G₀W₀@r2SCAN (with r2SCAN's spin-orbit coupling added) predicts that CsBrF<sub>6</sub> (R-3) has a smallest direct bandgap in single-shot GW (G₀W₀) with spin–orbit effects of 7.16 eV and a theoretical minimum direct gap minus fundamental gap from G0W0 with spin-orbit coupling of 0.00 eV.